{"compound": "Nb14WZn", "space_group": "P4/mmm", "system": "neutral Zn-on-Nb antisite (site 2 of 5), 32-atom cell", "method": "DFT (r2SCAN)", "average outward movement of the atoms coordinating the defect site [angstrom]": -0.040, "largest displacement magnitude among host-lattice atoms [angstrom]": 0.176}